Computed values

* amorphous InGaZnO4 (cooled at 3 K/ps), O atom (bonded to 1 In, 1 Ga and 1 Zn at 1.82 to 2.16 Å), defect-free, quenched sample 3: LAK on r²SCAN geometries (remark: such values missed their lab check; a learned potential made the glass) quadrupole coupling C_Q of ¹⁷O -4.72 MHz